Calculated properties

compound; system; functional; remark; quadrupole coupling C_Q of ¹⁷O [MHz]
amorphous indium gallium zinc oxide with an atomic ratio of In:Ga:Zn = 3:1:1; "O atom (bonded to 4 In; 3.98 Å from the defect) at an O vacancy (charge 0; the missing O was bonded to 2 In and 2 Zn; nearest metals Zn at 1.6 Å, Zn at 1.8 Å, In at 1.8 Å, In at 2.5 Å and Zn at 3.7 Å)"; HSE06 on r2SCAN geometries; "such values missed their lab check; a learned potential made the glass"; 2.80